Calculated properties

Zr5Ru (Cmmm), same cell size and shape as Nb5Ru; PET-OMat-S (machine-learned potential) (remark: without LO-TO splitting); ω_max(Γ) 256 1/cm
Si5C (P3m1), +1.6% biaxial strain in the (0001) plane; DFT-r2SCAN; V/N 17.2 Å3/atom
MgNbPd6 (P4/mmm); PET-OMAD-S (machine-learned potential) (remark: without LO-TO splitting); ω_max(Γ) 256 1/cm
Zr2SnS3Se3 (P3m1); rVV10; bulk modulus K 37 GPa
LiIn2AsS2 (I-4m2); DFT (LDA) (remark: doubtful: it includes the strain energy of another functional's geometry); formation enthalpy -0.72 eV atom⁻¹
Mo2SeTe3 (Pm), +1.5% [100] uniaxial strain; r²SCAN+D3(BJ); V/N 25.0 Å3/atom
ZrTiB4 (Immm); DFT-r2SCAN; a 3.101 Å; unit-cell edge length b 5.367 Å; unit cell dimension c 6.827 Å; mass density 5.329 g/cm³; mean NN distance 2.011 Å
InZrF5 (Imm2); DFT-PBEsol; G_VRH 8.73 GPa; Young's modulus (Voigt–Reuss–Hill average) 23.31 GPa; νH 0.336; vL (polycrystal) 3.244 km/s; speed of sound (shear waves, polycrystal) 1.613 km/s
Y3Ag2AuCu3In3 (Imm2); SOGGA; formation enthalpy -0.42 eV atom⁻¹
La2CuSi (Pmm2), same cell size and shape as La2CuAl; mBEEF; density of states within about 0.2 eV of the Fermi energy 0.728 states/eV per atom; ⟨vF⟩ 2.392 10⁵ m/s
Pt3IrSi2 (P-4m2); DFT-PBEsol; formation enthalpy -0.75 eV atom⁻¹
Na2Ga2O2SSe (Pm), -2% biaxial strain in the (001) plane; DFT-r2SCAN; wavenumber of the lowest-lying optical phonon at the Brillouin zone centre (negative if imaginary) 75.91 1/cm; mean high-frequency relative permittivity 3.715; mean long-wavelength refractive index 1.927
LiAlI4 (I-4), biaxially strained by -0.5% in the (100) plane; TM (remark: doubtful: the cell may not be fully relaxed); E_strain -0.932 meV/atom; ⟨σ∥⟩ (tension positive) -0.088 GPa
VGeO4 (I-4), -2% [001] uniaxial strain; DFT-HSE06; wavenumber of the lowest-lying optical phonon at the Brillouin zone centre (negative if imaginary) 130.4 1/cm
ScCu2Al3 (P6/mmm); MS-B86bl; V/N 15.8 Å3/atom
4H-SiC (P63mc); DFT-HSE06; theoretical bandgap energy 3.17 eV [lab value: band gap 3.3 eV (4H, approximate)]